Simulation summary

When SiO2 (amorphous) is measured, the electron mass is 0.5 m_e (film, tunnelling effective mass, thermally grown thin oxide, Fowler-Nordheim tunnelling).
Q: What does DFT (PBEsol) give for SiO2 (space group Ibam)?
A: The CBM effective mass is 0.50 m0.

Task: estimate the MACE-MPA-0 (machine-learned potential) result for the point defect Al_Sn (next to 3 Ge and 1 Si) in Sn2Ge7Si3 (space group Cm) (1/6 substitution).
Answer: energy of substitution -0.09 eV

Q: What does DFT (PBEsol) give for the point defect Ni_i⁰ in NiNbGe2 (space group P4/nmm) (32-atom supercell, referenced to the pure elements)?
A: The E_f is 0.77 eV.

Q: What does WC give for chromium gallium carbide MAX phase?
A: The near-Fermi-level density of states (DOS, window half-width ≈ 0.4 eV) is 0.913 states/eV per atom.

Task: estimate the optPBE-vdW result for SrMg2In9 (space group P4/mmm) (remark: doubtful).
Answer: near-Fermi-level density of states (DOS, window half-width ≈ 0.4 eV) 0.443 states/eV per atom

Q: What does r2SCAN+rVV10 give for the point defect Cr_V in scheelite-type scandium vanadate (1/4 substitution)?
A: The energy of substitution is 2.58 eV.

Task: estimate the vdW-DF3-opt1 result for the point defect W_Hf⁰ in HfWN (space group P3m1) (supercell size: 27 atoms).
Answer: near-Fermi-level density of states (DOS, window half-width ≈ 0.4 eV) 0.414 states/eV per atom

Task: estimate the hybrid DFT (HSE06) result for YScCr2O8 (space group I-4m2) (remark: doubtful: it includes the strain energy of another functional's geometry).
Answer: formation energy per atom -2.51 eV per atom

Q: What does MACE-MPA-0 (machine-learned potential) give for LaAu2ZnAl (space group F222)?
A: The volume per atom is 21.4 Å3/atom.

Task: estimate the DFT (LDA) result for a (100)-oriented BaMgPt2Al surface (space group I-4m2) (t_film = 8.6 Å) (remark: doubtful: it includes the strain energy of another functional's geometry).
Answer: specific surface energy 1.23 J/m^2

Task: estimate the DFT (LDA) result for Sn substituting for In in Mg8Ag2In (space group Imm2) (1 in 4).
Answer: near-Fermi-level density of states (DOS, window half-width ≈ 0.4 eV) 0.315 states/eV per atom

Q: What does DFT (LDA) give for a (100)-oriented LaRu2GeP surface (space group I4mm) (t_film = 4.1 Å) (remark: doubtful: it includes the strain energy of another functional's geometry)?
A: The specific surface energy is 1.96 J/m^2.